{"compound": "Kr (krypton)", "space_group": "R3̄m, #166", "method": "LDA (VWN)", "remark": "doubtful: it includes the strain energy of another functional's geometry", "energy relative to the hcp structure [meV/atom]": 0.54}